Calculated properties

[WC] Cd3PbS2Te2 (space group R3m): electron band mass = 0.16 m0
[PBEsol] BaSrLaBiO₆ (space group #8): electron band mass = 0.47 m0
[HISS] Mg₃Y₂LuN₃O₃ (space group #12): electron band mass = 0.32 m0
[HSE06+D3] C₂H₆Cd (space group #14), shear strain of +4.5% between the [010] and [100] directions: electron band mass = 0.92 m0
[PBEsol] La₂MoWN₆ (space group #146), cell parameters taken from Lu₂MoWN₆: electron band mass = 0.60 m0
[PBEsol] Li₂CuTaSe₂S₂ (space group #42): electron band mass = 0.55 m0
[r²SCAN] SnPb₅SeTe₅ (space group #8) (remark: doubtful): electron band mass = 0.15 m0
[HSE06] vacancy-ordered double perovskite Cs₂PtCl₆, ε_[110] = +1.6%, uniaxial (remark: doubtful): electron band mass = 0.80 m0